First-principles data

Crystal	System	Functional	Result
B1 MgO	pair made of a B dopant on a Mg site and a Li dopant on a Mg site (BMg–LiMg), -1 charge state, S = 1/2, symmetry close to Cs	DD-PBE0 on HSE06 geometries	total net spin on boron atoms 0.67 electrons; total net spin on lithium atoms 0.00 electrons; total net spin on magnesium atoms 0.04 electrons; total net spin on oxygen atoms 0.28 electrons
cubic BN	pair made of a C dopant on a B site and a S dopant on a N site (CB–SN), defect charge +1, electron spin 1/2, point symmetry close to C_3v	r²SCAN on HSE06 geometries	total net spin on boron atoms 0.20 electrons; total net spin on carbon atoms 0.49 electrons; total net spin on nitrogen atoms 0.12 electrons; total net spin on sulfur atoms 0.19 electrons